Computed values

We ran optB86b-vdW on an antiparallel bilayer of BN midway between Ab Ba and Ab Cb stacking (stacking written from the bottom layer up, anion sites capitalized) (remark: not checked against measurements; sensitive to the choice of valence shells) and found that its energy relative to Ab Ba stacking is 5.33 meV per unit cell and its vertical distance between the nearest atomic planes of adjacent layers is 3.323 Å.